ordered CdSe$_{0.25}$S$_{0.75}$ (R3m), Nd-on-Cd substitution (Nd$_{\mathrm{Cd}}$), under growth conditions most conducive to the defect, on the 3a site at (0, 0, 0.5)
functional: r2SCAN+rVV10 with HSE06 band edges
formation energy with Fermi level at valence band top (charge +1): -0.21 eV
formation energy with Fermi level at valence band top (charge 0): 1.48 eV